Simulation summary

hydroxylated cubic bixbyite In₂O₃(111) (3.4 bridging OH/nm²), surface In atom (bonded to 5 O; 1.5 Å below the adsorbate-free surface's top heavy atom) beside the adsorbed product of the step O-H* + Ta(NMe2)5 → O-Ta(NMe2)4* + HNMe2, at a coverage of 0.56/nm²; r²SCAN ΔSCF on r²SCAN+rVV10 geometries (remark: its lab check passed, but had no case like this; the product may have lower forms); In 3d5/2 chemical shift referenced to the substrate's own In 3d5/2 line 0.42 eV; In 3d5/2 CLS in the initial-state approximation, relative to the substrate peak 0.42 eV; In 3d5/2 XPS shift due to final-state effects, measured from the substrate's own peak 0.00 eV